Simulation summary

a-SiO2 with a surface OH coverage of 4.1 per nm², reaction O-[C10H23Si]* + HfCl4 → O-HfCl3* + [C10H23Si]Cl at a full inhibitor layer of (dimethylamino)dimethyl(octyl)silane (bound by SiMe2(nOct)(NMe2) + H* → SiC10H23* + C2H7N; 2.8 per nm²), less one molecule per cell,, A = 1.45 nm² per cell; optB88-vdW//r²SCAN+rVV10 (remark: not checked against measurements; an unconfirmed saddle; one patch of a glass that a learned potential made; the reference layer relaxed to a lower form; the slab has a lower form); ΔETS (vs. separated reactants) 1.13 eV; barrier height measured from the adsorbed state 2.08 eV
pristine TiN(100), reaction Mo(CO)6 → Mo(CO)5* + CO* at a full inhibitor layer of benzenethiol (bound by PhSH → C6H5S* + ½ H2; 2.8 per nm²), in-plane cell area 1.78 nm², pressure of the gas 10 Pa; transition-state theory on rev-vdW-DF2//r²SCAN+rVV10 (remark: not checked against measurements; from a constrained structure, not a true saddle; its electronic state is in doubt; the inhibitors move aside, over an unknown barrier; with estimated vibrations); log10 k_fwd (k_fwd in s⁻¹, adsorbed reactant) at 250 °C -3.1